Within HSE06, a V_O–Al complex (2 Al in place of 2 Hf adjacent to the vacancy) near the HfO2/In2O3 interface (both amorphous) (1.0 Å into the amorphous HfO2 from interface 1) (remark: one site in one model) is found to have a M_tot (spin) for charge state +2 of 0.00 Bohr magnetons.
Within r2SCAN, an interstitial Mg atom in hydrogenated amorphous silicon containing 10 at.% hydrogen (charge +2, mean over cells' lowest sites) (remark: a learned potential made the glass) is found to have a spin moment of the whole cell (N↑ − N↓) of 0 Bohr magnetons.
Within HSE06, an adsorbed selenium atom on freestanding single-layer WSe2 (2H phase) under a biaxial tensile strain of 4% (remark: such sites, shapes and spins missed their lab check) is found to have a net magnetic moment from spin at q = 0 of 0.0 Bohr magnetons.
Within HSE06, an O vacancy with added S near the interface of amorphous SiO2 on amorphous InGaZnO4 (model 2) (2.3 Å into the amorphous InGaZnO4 from interface 1) (remark: one site in one model) is found to have a M_tot (spin) for charge state 0 of 0.00 Bohr magnetons, a d_min of the S atom (bond to Zn, q = 0) of 2.242 Å and a net atomic charge on the S atom from IAO population analysis, charge state 0 of -0.52 e.
Within HSE06, a Si dangling bond (backed by three N) with added H near the interface of SiO2 on Si3N4 (model 2) (2.3 Å into the amorphous Si3N4 from interface 1) (remark: one site in one model) is found to have a M_tot (spin) for charge state 0 of 0.00 Bohr magnetons.
Within HSE06, oxygen vacancy near the a-HfO2/a-InGaZnO4 interface (0.7 Å into the amorphous InGaZnO4 from interface 1, at a site bonded to 1 Hf + 1 In + 1 Zn) (remark: one site in one model) is found to have a M_tot (spin) for charge state 0 of 0.00 Bohr magnetons and a shortest interatomic distance across the vacant site, Hf-In, for charge state q = 0 of 3.03 Å.
interstitial H near the interface between nitrided SiO2 and the polar faces of 4H-SiC (1.0 Å into the amorphous SiO2 from interface 2, the C face, (000-1), of 4H-SiC against nitrided SiO2, bonded to 1 O at charge +1, bonded to 1 O at charge -1) was studied in HSE06 (remark: one site in one model), where its M_tot (spin) for charge state +1 equals 0.00 Bohr magnetons, its d_min of the H atom (bond to O, q = +1) equals 1.028 Å and its net atomic charge on the H atom from IAO population analysis, charge state +1 equals 0.39 e.
an extra Sn atom in amorphous SiOₓ with x = 1.5 (charge 0, mean over cells) was studied in r2SCAN (remark: the glass is a bond-switching model), where its initial-state total magnetic moment for migration equals 1 Bohr magnetons, its dNN(Sn) in the initial state of migration equals 2.33 Å and its deformation energy of the glass, initial site of the hop equals 2.18 eV.
Within HSE06, an N vacancy near the interface of Si3N4 on the polar faces of GaN (4.0 Å into the amorphous Si3N4 from interface 2, the N face, (000-1), of GaN against Si3N4, at a site bonded to 3 Si) (remark: one site in one model; the defect moves or rebonds away from this site) is found to have a M_tot (spin) for charge state -1 of 0.00 Bohr magnetons and a minimum Si–Si distance across the vacancy (q = -1) of 2.63 Å.
a single Na atom adsorbed on a suspended 2H-WS2 monolayer was studied in HSE06 (remark: such sites, shapes and spins missed their lab check), where its net magnetic moment from spin at q = +1 equals 0.0 Bohr magnetons, its nearest-neighbor distance of the Na atom (to S) in the +1 charge state equals 2.84 Å, its vertical height of Na above the outermost atomic layer of the monolayer, charge state +1 equals 2.17 Å and its Bader charge of the Na atom in charge state +1 equals 0.92 e.
Within HSE06, Cl on S's site in free-standing monolayer PdS2 (pentagonal) (remark: such sites, shapes and spins missed their lab check) is found to have a net magnetic moment from spin at q = +1 of 0.0 Bohr magnetons, a nearest-neighbor distance of the Cl atom (to S) in the +1 charge state of 2.12 Å, a Bader charge of the Cl atom in charge state +1 of -0.24 e, a net magnetic moment from spin at q = 0 of 1 Bohr magnetons, a nearest-neighbor distance of the Cl atom (to Pd) in the 0 charge state of 2.37 Å and a Bader charge of the Cl atom in charge state 0 of -0.43 e.
B_Se in free-standing monolayer 2H-MoSe2 was studied in HSE06 (remark: such sites, shapes and spins missed their lab check), where its net magnetic moment from spin at q = +1 equals 0.0 Bohr magnetons, its nearest-neighbor distance of the B atom (to Mo) in the +1 charge state equals 2.02 Å, its Bader charge of the B atom in charge state +1 equals -0.35 e, its net magnetic moment from spin at q = 0 equals 1 Bohr magnetons, its nearest-neighbor distance of the B atom (to Mo) in the 0 charge state equals 2.07 Å and its Bader charge of the B atom in charge state 0 equals -0.34 e.
Within HSE06, interstitial H near the interfaces of the Hf0.5Zr0.5O2/SiO2/Si(001) structure (1.6 Å into the amorphous SiO2 from interface 1, the upper (001) face of Si against SiO2, bonded to 1 Si at charge +1, bonded to 1 Si at charge -1) (remark: one site in one model) is found to have a M_tot (spin) for charge state 0 of 1 Bohr magnetons, a net atomic charge on the H atom from IAO population analysis, charge state 0 of 0.01 e and a Hirshfeld spin population of the most spin-polarized atom, H, charge state 0 of 0.74 Bohr magnetons.
N substituting for O in free-standing monolayer BiOCl was studied in HSE06 (remark: such sites, shapes and spins missed their lab check), where its net magnetic moment from spin at q = 0 equals 1 Bohr magnetons, its nearest-neighbor distance of the N atom (to Bi) in the 0 charge state equals 2.26 Å, its Bader charge of the N atom in charge state 0 equals -1.15 e, its net magnetic moment from spin at q = -1 equals 0.0 Bohr magnetons, its nearest-neighbor distance of the N atom (to Bi) in the -1 charge state equals 2.23 Å and its Bader charge of the N atom in charge state -1 equals -1.49 e.
Within HSE06, an H atom at an interstitial site inside a suspended 2H-MoS2 monolayer (remark: the same atoms are lower as another defect; such sites, shapes and spins missed their lab check) is found to have a net magnetic moment from spin at q = +1 of 0.0 Bohr magnetons, a nearest-neighbor distance of the H atom (to Mo) in the +1 charge state of 1.84 Å, a Bader charge of the H atom in charge state +1 of -0.31 e, a net magnetic moment from spin at q = 0 of 1 Bohr magnetons, a nearest-neighbor distance of the H atom (to Mo) in the 0 charge state of 1.81 Å and a Bader charge of the H atom in charge state 0 of -0.25 e.
Within HSE06, interstitial H near the interface of amorphous Al2O3 on amorphous InGa3Zn2O8 (0.9 Å into the amorphous InGa3Zn2O8 from interface 1, bonded to 1 O at charge +1, bonded to 1 Ga + 1 Zn at charge -1) (remark: one site in one model; its depth differs with its charge) is found to have a M_tot (spin) for charge state -1 of 0.00 Bohr magnetons, a d_min of the H atom (bond to Ga, q = -1) of 1.773 Å and a net atomic charge on the H atom from IAO population analysis, charge state -1 of -0.31 e.